Computed values

monoclinic Al2Ga3InP6 in Cm, monoclinic by r2SCAN+SOC -> ΔEf -0.6 eV/atom
VPd3Au2 in Cmmm by HSE06 (remark: not the ground state; doubtful) -> ΔEf -0.4 eV/atom
orthorhombic ordered Mg0.5Hg0.5Te in Pmn2_1, orthorhombic by r²SCAN -> ΔEf -0.6 eV/atom
trigonal Ge2LaNi2Ti in P-3m1, trigonal by MACE-MPA-0 (machine-learned potential) -> ΔEf -0.8 eV/atom
tetragonal Ag8Re in I4/mmm, tetragonal by HSE06 -> ΔEf 0.4 eV/atom
KNaCdSiS2Se2 in P1 by r2SCAN+D3(BJ) -> ΔEf -1.0 eV/atom
rhombohedral B4InNSb4 in R3m, rhombohedral by SG4 -> ΔEf 0.3 eV/atom
SrScSn in P4/nmm by HSE06 (remark: doubtful: it includes the strain energy of another functional's geometry) -> ΔEf -0.6 eV/atom
monoclinic Ag3AuCa2Mg2Zn2 in C2, monoclinic by MACE-MPA-0 (machine-learned potential) -> ΔEf -0.3 eV/atom
trigonal Al2BaGa2O8Sr in P-3, trigonal by MACE-MPA-0 (machine-learned potential) -> ΔEf -2.8 eV/atom
cubic OSn4 in Pm-3m, cubic by MACE-MPA-0 (machine-learned potential) -> ΔEf -0.3 eV/atom
orthorhombic CsF3Li2 in Immm, orthorhombic by PBEsol -> ΔEf -2.8 eV/atom
BaZnPH in P3m1 by MACE-MPA-0+D3(BJ) (machine-learned potential) -> ΔEf -0.7 eV/atom
orthorhombic AuBr3Cs4 in Cmmm, orthorhombic by BEEF-vdW -> ΔEf -1.6 eV/atom
cubic BBa2O6Ru in Fm-3m, cubic by MACE-MPA-0 (machine-learned potential) (remark: not the ground state) -> ΔEf -1.7 eV/atom
orthorhombic CdSSe2TeZn3 in Amm2, orthorhombic by PBEsol -> ΔEf -0.5 eV/atom
monoclinic AsInS in P2_1/m, monoclinic by r2SCAN+rVV10 (remark: doubtful: it includes the strain energy of another functional's geometry) -> ΔEf -0.5 eV/atom
PtZn2Cu in Cmmm by MS-PBEl -> ΔEf -0.3 eV/atom
Ga3PAsSb in Cm by HSE06 -> ΔEf -0.4 eV/atom
Mg4RhAg in P4/mmm by PBEsol+SOC (remark: doubtful: it includes the strain energy of another functional's geometry) -> ΔEf -0.3 eV/atom
SnPbGe2 in Pmc21 by OFR2 -> ΔEf 0.2 eV/atom
tetragonal Ga2GeSe in I-42d, tetragonal by BEEF-vdW -> ΔEf -0.3 eV/atom
rhombohedral Al2GaGe in R3m, rhombohedral by rev-vdW-DF2 -> ΔEf 0.1 eV/atom
monoclinic AsClHg3I2 in Pm, monoclinic by LDA -> ΔEf -0.5 eV/atom